Simulation summary

formula  case  theory  remark  Cl-Al distance in the product between the atoms that were meant to bond [Å]
α-AlF3(01-12) at its sixfold site  ligand transfer F* + SiCl4 → Cl* + SiFCl3, which hands Cl to a top Al atom (originally bonded to 6 F; already with 2 Cl in place of as many F), 1.92 nm² cell  r2SCAN+rVV10  other bonds change too; the ligand ends on another atom  3.84